[HSE03] LaRuPtSi2 (P4/nmm): computed energy gap = 0.00 eV
[HSE06 hybrid DFT] lead disulfide (P63mc), lattice fixed to that of SnS2: computed energy gap = 0.77 eV
[DD-r2SCANH] Sn2HgC3N6 (C2/m): computed energy gap = 2.66 eV
[HSE06 hybrid DFT] LiAg2InCl6 (R3), lattice fixed to that of LiAg2BiCl6: computed energy gap = 3.43 eV
[HSE06+D3] CS2 (Cmce), +1.5% biaxial strain in the (010) plane: computed energy gap = 4.32 eV
[MS-PBEl] Ga2F3 (C2/m), under 4 GPa: computed energy gap = 2.38 eV
[HSE12] Ti3MoCo2Si2Ge (Amm2): computed energy gap = 0.00 eV
[HISS] MnMoFe2As4 (Pm): computed energy gap = 0.00 eV
[GW (G0W0 from HSE06)] C18H14O2Se2 (P-1), under biaxial strain of +0.75% in the (010) plane: computed energy gap = 2.27 eV
[SCAN] Al3VO7 (R3m): computed energy gap = 3.72 eV
[revPBE0] Ba2Sc2O5 (P4/mmm), at 6 GPa: computed energy gap = 3.86 eV
[HISS+SOC] LaZnGa (Ima2): computed energy gap = 0.00 eV